First-principles data

At the LAK on r2SCAN geometries level, a Ga atom (bonded to 4 O; 2.66 Å from the defect) at an O vacancy holding one H (charge +1; as H on metal; the missing O was bonded to 1 In, 1 Ga and 1 Zn; nearest metals Zn at 1.9 Å, In at 2.1 Å, Ga at 2.7 Å, Zn at 3.4 Å and Zn at 3.4 Å) in a-InGaZnO4 (low density, 5.53 g/cc) (remark: such values missed their lab check; a learned potential made the glass; includes a lasting rearrangement of the glass) shows a ⁷¹Ga C_Q of 19.2 MHz.